Simulation summary

| Crystal | Symmetry | Functional | Remark | Result |
|---|---|---|---|---|
| Pr2Pt4Al3 | Cmce, No. 64 | r2SCAN meta-GGA | 4f levels left out | computed energy gap 0.00 eV |
| LiMgAlMo3O12 | P-1, No. 2 | r2SCAN with independent particles and HSE06's gap | - | Abbe's number 31.9; spread in the absorption edge across light polarizations 0.18 eV; ε_∞ (IPA) 3.59; theoretical maximum solar cell efficiency for a film 500 nm thick 0.0 %; α(589 nm) 0.00 per μm |
| SrMgCl4 | I41/a, No. 88 | r2SCAN meta-GGA | - | ΔE_f -2.48 eV/atom |
| Zr4Ni3Rh | Pmm2 | r2SCAN meta-GGA | - | compression modulus 152 GPa |